First-principles data

Pb$_2$MgSn$_2$S$_5$ in R-3m, no. 166; DFT (LDA); DOS near E$_F$ (about ±0.2 eV): 0.025 states/eV per atom
ordered Al$_{0.75}$In$_{0.25}$Se in Pm-3m, no. 221, +1.6% strain along the [110] axis, no transverse cell relaxation; WC; DOS near E$_F$ (about ±0.2 eV): 0.502 states/eV per atom
SrAgNiZn in R3m; BEEF-vdW; DOS near E$_F$ (about ±0.2 eV): 0.513 states/eV per atom; average Fermi velocity: 4.898 10⁵ m/s
Zr$_3$Cu in P4/mmm, no. 123; optB86b-vdW; DOS near E$_F$ (about ±0.2 eV): 0.855 states/eV per atom
ordered Zr$_{0.5}$Ti$_{0.5}$TaSi in P4mm, no. 99; WC; DOS near E$_F$ (about ±0.2 eV): 0.476 states/eV per atom
Ti$_3$ReNi$_2$ in P4/mmm, no. 123, +3% strain along the [100] axis, no transverse cell relaxation; DFT-HSE06; DOS near E$_F$ (about ±0.2 eV): 0.709 states/eV per atom; energy difference ΔE with respect to the unstrained lattice: 12.21 meV per atom; stress along the uniaxial loading direction (positive for tension): 9.054 GPa
HfCu$_3$S$_4$ in P-43m, no. 215, at the lattice parameters of HfAg$_3$S$_4$; DFT-r2SCAN; DOS near E$_F$ (about ±0.2 eV): 1.056 states/eV per atom
LaZnGa$_2$ in P4/mmm, no. 123; DFT-HSE06; DOS near E$_F$ (about ±0.2 eV): 0.327 states/eV per atom; average Fermi velocity: 7.568 10⁵ m/s; Hill shear modulus: 42.47 GPa; polycrystalline Young's modulus (Hill): 103.1 GPa; C11: 107.9 GPa; C12: 30.08 GPa
Cu3AsTe2Se2 in C2, +3% uniaxial strain along [001], other dimensions held; DFT-r2SCAN; DOS near E$_F$ (about ±0.2 eV): 0.335 states/eV per atom; energy difference ΔE with respect to the unstrained lattice: 5.454 meV per atom; stress along the uniaxial loading direction (positive for tension): 2.346 GPa
MoVFeAl in P4mm, no. 99; DFT-r2SCAN (remark: doubtful); DOS near E$_F$ (about ±0.2 eV): 0.596 states/eV per atom; average Fermi velocity: 2.563 10⁵ m/s; spin polarisation of the electronic states near the Fermi level: 16.14 %; largest on-site spin moment: 2.360 μB
Pd$_5$GaSe in P4/mmm, no. 123; vdW-DF3-opt1; DOS near E$_F$ (about ±0.2 eV): 0.542 states/eV per atom
ZrAgSn in I4mm; HISS; DOS near E$_F$ (about ±0.2 eV): 0.484 states/eV per atom; average Fermi velocity: 5.819 10⁵ m/s
MoVS$_3$Se in P3m1, no. 156; rVV10; DOS near E$_F$ (about ±0.2 eV): 0.323 states/eV per atom; spin polarisation of the electronic states near the Fermi level: -63.36 %; Hill shear modulus: 29.99 GPa; polycrystalline Young's modulus (Hill): 75.64 GPa; C11: 176.8 GPa; C12: 49.24 GPa
CaGd2InS in P4/mmm; DFT-r2SCAN (remark: not the ground state); DOS near E$_F$ (about ±0.2 eV): 0.386 states/eV per atom; spin polarisation of the electronic states near the Fermi level: 31.82 %; largest on-site spin moment: 6.945 μB
BaPd$_2$P$_4$ in I4/mmm, no. 139, at the lattice parameters of BaNi$_2$P$_4$; BEEF-vdW; DOS near E$_F$ (about ±0.2 eV): 0.265 states/eV per atom
TiAg$_2$Sb in P4/mmm, no. 123, at the lattice parameters of TiCu$_2$Sb; BLYP; DOS near E$_F$ (about ±0.2 eV): 0.531 states/eV per atom; average Fermi velocity: 3.957 10⁵ m/s